formula  space group  system  theory  result
beta-NaN$_3$  -  initial symmetry R-3m  PBEsol  single-crystal elastic constant C44 -0.52 GPa
YScInN3  I4mm  -  PET-MAD-S 1.6 (machine-learned potential)  single-crystal elastic constant C44 122.3 GPa; Poisson's ratio (Hill) 0.237; polycrystalline longitudinal sound velocity 7.238 km s⁻¹; aggregate shear-wave velocity V$_S$ 4.249 km s⁻¹; Debye temperature from elastic constants 597.0 K
B2 CoGa  -  -  r2SCAN  single-crystal elastic constant C44 124.9 GPa; direction-averaged ω$_p$ 4.068 eV; orientation-averaged ρλ product 15.78 10⁻¹⁶ Ω m²; Poisson's ratio (Hill) 0.319; polycrystalline longitudinal sound velocity 5.813 km s⁻¹; aggregate shear-wave velocity V$_S$ 2.995 km s⁻¹
B2 LuAu  -  -  PBEsol  single-crystal elastic constant C44 47.74 GPa; direction-averaged ω$_p$ 5.902 eV; orientation-averaged ρλ product 11.39 10⁻¹⁶ Ω m²; Poisson's ratio (Hill) 0.327; polycrystalline longitudinal sound velocity 3.333 km s⁻¹; aggregate shear-wave velocity V$_S$ 1.690 km s⁻¹